MgCl2, sheet, +0.5% biaxial strain in its plane by HSE06 hybrid DFT → ionization potential (IP) 9.25 eV